Simulation summary

* BiSb5Se4S2Te3 (P1): r2SCAN-L (remark: doubtful: it includes the strain energy of another functional's geometry) heat of formation -0.19 eV atom⁻¹
* ordered W0.5Mo0.5Ge2 (P4/mmm, #123): DFT-HSE06 (remark: doubtful: it includes the strain energy of another functional's geometry) heat of formation -0.06 eV atom⁻¹